Calculated properties

- monoclinic Sr₄GeN₄ in P2₁/c, (112̄) slab: r2SCAN surface formation energy 0.8 J/m^2
- monoclinic AlSrSiN₃ in Cc: r2SCAN+rVV10 (remark: no self-trapped carrier was found) stabilisation energy of the self-trapped hole relative to the delocalised hole 0.00 eV
- orthorhombic lanthanum vanadium trioxide, (111) slab: r2SCAN+U+rVV10 surface formation energy 1.5 J/m^2
- monoclinic Hf₃La₂O₉ in C2/m, (010) slab: band alignment in G0W0 (on r2SCAN's bands) (remark: a learned potential puts a cut that couldn't be used 0.31 J/m² lower; the crystal distorts in a learned potential) IP (G0W0) 7.12 eV, G0W0 electron affinity 1.39 eV, G0W0 hole injection barrier from rutile TiO₂ -1.05 eV, G₀W₀ limiting barrier height for carriers from rutile TiO₂ -1.05 eV, ΔE_c relative to rutile TiO₂ (G₀W₀, lowest-energy surface) 3.39 eV
- La4Ti5Te3O24 in P1: HSE06 calculated direct gap E_g^dir 3.33 eV
- tetragonal In₃Fe in P4₂/mnm: HSE06 calculated band gap 0.0 eV
- cubic TiRu₂Si in Fm3̄m: r2SCAN mean atomic volume 13 A^3/atom
- tetragonal Ir₁₇MnMg₃₆ in P4/mmm: r2SCAN ρ 7.73 g cm⁻³, ΔE vs. competing phases 39 meV/atom, crystal binding energy relative to isolated atoms 3.78 eV atom⁻¹, density of states at the Fermi level 0.31 per eV per atom